Formula & Case & Functional & Remark & Result \\
\hline
regular near-interface Si–Si bond in SiO$_{2}$/Si(001) model 2 & z = 1.9 Å into Si, with z = 0 at interface 1 & HSE06 & one site in one model; one charge is only metastable; this method missed its lab check & thermodynamic charge-state transition energy (+2/+1) from the top of the silicon valence band -0.16 eV; thermodynamic charge-state transition energy (+2/0) from the top of the silicon valence band -0.75 eV; thermodynamic charge-state transition energy (+1/0) from the top of the silicon valence band -1.34 eV \\
near-interface Si dangling bond with three Si neighbours in HfO$_{2}$/SiO$_{2}$/Si(001) & in the silicon, 0.6 Å away from interface 1 with SiO$_{2}$, top (001) face & HSE06 & one site in one model; this method failed its lab check & thermodynamic charge-state transition energy (0/-1) from the top of the silicon valence band 0.82 eV; E$_{c}$ − E(0/-1), Si 0.31 eV; E(0/-1) − E$_{V}$, with E$_{V}$ of amorphous SiO$_{2}$ 4.77 eV; E$_{CBM}$(a-SiO$_{2}$) − ε(0/-1) 2.70 eV; E(0/-1) − E$_{V}$, with E$_{V}$ of amorphous HfO$_{2}$ 4.01 eV; E$_{CBM}$(a-HfO$_{2}$) − ε(0/-1) 1.54 eV \\
V_N defect in the interface region of Si$_{3}$N$_{4}$ on Si(001) & at a depth of 2.1 Å in amorphous Si$_{3}$N$_{4}$ from interface 1, 3-fold coordinated by Si & HSE06 & one site in one model; one charge is only metastable; this method missed its lab check & thermodynamic charge-state transition energy (0/-1) from the top of the silicon valence band 1.36 eV; E$_{c}$ − E(0/-1), Si -0.23 eV; E(0/-1) − E$_{V}$, with E$_{V}$ of amorphous Si$_{3}$N$_{4}$ 2.82 eV; E$_{CBM}$(a-Si$_{3}$N$_{4}$) − ε(0/-1) 1.63 eV \\
Si$_{4}$O$_{5}$N$_{2}$/Si(001) interface & Si dangling bond (backed by three Si, a model of the Pb1 centre) with N in place of the Si near the interface, z = 1.1 Å into Si, with z = 0 at interface 2 & TASK & one site in one model; one charge is only metastable; the same calculation in HSE06 missed its lab check & thermodynamic charge-state transition energy (+1/0) from the top of the silicon valence band -1.70 eV \\